Ge2 Nb1 Ti1 (space group Cmmm) was studied in SCAN, where its calculated band gap equals 0.00 eV.

Within PBE+rVV10L, Cr1 Fe1 In1 Zn1 (space group P4mm) (lattice fixed to that of CrFeZnAl) is found to have a calculated band gap of 0.00 eV.